Computed values

Q: What does MACE-MPA-0+D3(BJ) (machine-learned potential) give for BaCa2SnO in P4/mmm, tetragonal?
A: The formation energy is -1.62 eV per atom.

Task: estimate the TASK result for LaYIr2Zn in Pmmm (1 + 1 superlattice).
Answer: theoretical band gap 0.00 eV